First-principles data

α-cristobalite SiO2(101) with 4.9 NH2 per nm², loss peak (mostly the scissor of NH2 bonded to Si; the lower in wavenumber of 2 such) in the infrared difference spectrum (after less before, reacting groups only, field normal to the surface, 20 cm-1 line width) of the step N-H* + Hf(NEtMe)4 → N-Hf(NEtMe)3* + HNEtMe, 1.6 nm² cell | r2SCAN+rVV10 (remark: such values missed their lab check in r2SCAN+rVV10; one of several forms of this termination; the product may have lower forms) | harmonic wavenumber: 1562 cm-1
Si-I, Sb on a lattice site complexed with N on a lattice site, charge 0, C3v symmetry, local vibrational mode: the only one, 2-fold degenerate | HSE06 at r2SCAN's lattice | harmonic wavenumber (64-site cell, one k-point): 701 cm-1